Calculated properties

HSE06 on r2SCAN geometries predicts that an O atom (bonded to 1 In, 1 Ga and 1 Zn; 2.42 Å from the defect) at an O vacancy (charge +2; the missing O was bonded to 1 In, 1 Ga and 1 Zn; nearest metals In at 2.3 Å, Zn at 2.4 Å, Ga at 2.8 Å, In at 3.1 Å and Ga at 3.4 Å) in amorphous InGaZnO4 of low density (5.24 g/cm³) (remark: such values missed their lab check; a learned potential made the glass) has a ¹⁷O QCC (C_Q) of 5.44 MHz.
LAK on r2SCAN geometries predicts that an O atom (bonded to 3 In; 3.75 Å from the defect) at interstitial H (charge -1; as H on metal; nearest metals In at 1.8 Å, In at 1.9 Å, In at 2.8 Å, In at 2.9 Å and In at 3.5 Å) in amorphous form of In$_2$O$_3$ (remark: such values missed their lab check; a learned potential made the glass; usually not the lowest form at this charge) has a ¹⁷O QCC (C_Q) of 4.17 MHz.